amorphous Ta2O5 with 4.7 OH/nm², reaction O-H* + Hf(NMe2)4 → O-Hf(NMe2)3* + HNMe2 (Hf(NMe2)4 = tetrakis(dimethylamido)hafnium) at a full inhibitor layer of acetylacetone (enol) (bound by Hacac + OH* → C5H7O2* + H2O; 3.1 per nm²), in-plane cell area 1.27 nm² / optB88-vdW//r2SCAN+rVV10 (remark: not checked against measurements; one patch of a glass that a learned potential made; the slab has a lower form) / energy of the adsorbed products relative to the separated reactants: -1.49 eV
NH3 adsorbate on Rh(111) precovered with ethylcyclopentadienyl at an areal density of 1.9 nm⁻², slab cell with a surface area of 1.57 nm² / rev-vdW-DF2 / minimum adsorbate–surface N–Rh distance: 2.16 Å / d_N–H of the adsorbed species: 1.02 Å
gas-phase dissociative electron attachment e⁻ + BH2(OtBu) → BH2⁻ + OtBu / ωB97M-V//ωB97X-D3(BJ) (remark: not checked against measurements; a ground state's spin is unsure) / thermochemical onset at 0 K: 5.79 eV
regular Ga-O bond near the a-HfO2/a-InGaZnO4 interface, 1.4 Å into the amorphous InGaZnO4 from interface 2, total charge 0, reaction: among the atoms of Ga-O + H2, a step that breaks Ga-O and H-H and forms Ga-O, In-H, Zn-O and O-H / HISS (remark: one path at one site in one model; not checked against measurements) / initial-state energy, EIS, with the lone neutral site and H2 in the gas phase as the energy zero: 1.39 eV / energy of the final state with respect to the neutral site plus free H2: 1.21 eV
ZrO2 in the polar orthorhombic Pca2_1 structure doped with Ge at 6.25% of cation sites and containing uncompensated O vacancies at 3.12% of O sites, stress-free boundary conditions, one quasirandom Zr30Ge2O62 simulation cell, whole-cell polarization switching that swaps polar and spacer layers / DFT (LDA) (remark: not checked against measurements) / polarization switching barrier: 40.7 meV per formula unit / energy offset of the reversed-polarization state from the starting state, without dopant migration: 36.6 meV per formula unit / half the switched polarization along c: 43.8 μC/cm²
adsorbate-free Mo(110), surface Mo atom (bonded to H and 10 Mo, and to C and Hf of the adsorbate; 0.1 Å above the adsorbate-free surface's top heavy atom; one of 2 alike) beside reacted HfCp2Cl2 (split into C10H9ClHf (on Mo), H (on Mo) and Cl (on Mo)), adsorbed at a surface density of 0.89 × 10¹⁴ per cm² / r2SCAN+rVV10 (remark: other products may be lower) / length of the Mo–H bond: 2.04 Å / smallest bond length d(Mo–Mo): 2.67 Å / maximum bond distance r_max(Mo–Mo): 3.19 Å / molybdenum–carbon bond distance to the adsorbate: 2.47 Å / molybdenum–hafnium bond distance to the adsorbate: 2.98 Å
bare Ag(111), ordered monolayer of the phosphonic acid C8H19O3P (R-PO(OH)2 → RPO3H* + ½ H2, R = octyl), 4.63 molecules per nm², 1 per cell / rev-vdW-DF2 (remark: not checked against measurements) / ΔE_rxn per molecule (vs uncoated surface + gas, negative if favourable): -1.62 eV / SAM formation energy per area vs the unfunctionalized surface and gas-phase precursor (favorable when negative): -7.5 eV/nm² / φ (uncoated substrate): 4.77 eV
Ti-substituted Hf0.5Zr0.5O2 (monoclinic, P21/c) with a Ti cation fraction of 6.25%, in-plane lattice fixed to the polar phase's (111) plane at +2% biaxial strain, most stable orientation of this phase, one Hf15Zr15Ti2O64 special quasirandom structure / r2SCAN+rVV10 (remark: not checked against measurements) / relative energy with respect to the ferroelectric Pca2_1 film: -13.3 meV per formula unit